crystal & symmetry & system & method & result & measured \\
\hline
Ti5FeSb2 & I4/mcm & - & DFT-r2SCAN & density 6.43 g/cm^3; decomposition energy (negative if stable) 31 meV atom⁻¹; E$_{coh}$ 4.59 eV per atom; total density of states (TDOS) at E$_{F}$ 0.92 per eV per atom & - \\
cubic V$_{3}$Te (211) & Pm$\bar{3}$n, #223 & - & DFT-r2SCAN & γ$_{surf}$ 1.83 J/m² & - \\
tetragonal Co$_{4}$Pd$_{3}$ & I4/mmm, #139 & - & DFT-r2SCAN & theoretical energy gap 0.00 eV & - \\
monoclinic CoAuTe$_{4}$ & P2/m, #10 & - & DFT-r2SCAN & shear modulus of elasticity 28 GPa; elastic modulus (E) 66 GPa & - \\
tetragonal Zr$_{4}$Cu$_{3}$ & I4/mmm, #139 & - & DFT-r2SCAN & E$_{f}$ -0.11 eV per atom & - \\
cubic Lu$_{3}$Al$_{5}$O$_{12}$ & Ia$\bar{3}$d, #230 & - & DFT-HSE06 & theoretical smallest direct gap 6.65 eV; density 6.70 g/cm^3; decomposition energy (negative if stable) -27 meV atom⁻¹ & optical gap = 7.5 eV (garnet, Ce3+-activated phosphor host), density = 6.67 g/cm³ (garnet) \\
rhombohedral In$_{3}$VO$_{6}$ (11$\bar{2}$0) & R$\bar{3}$, #148 & - & r2SCAN+U & E$_{ads}$(H) on an anion -0.70 eV & - \\
Sc4TiN5 & I4/mmm & (001) surface & the study of adsorption in HSE06 (starting from r2SCAN's structures) & O adsorption energy (HSE06) 0.302 eV & - \\